Computed values

| compound | system | functional | remark | barrier to hop into a neighbouring Ta vacancy [eV] | activation energy of the vacancy hop relative to Ta's own (barrier difference less binding) [eV] |
|---|---|---|---|---|---|
| La on Ta's site in amorphous TaC | mean over sites | RPBE on r2SCAN geometries | not checked against measurements; a learned potential made the glass; only 1 site gave a value; sites were chosen for an easy hop of the host's atom | 0.68 | -2.28 |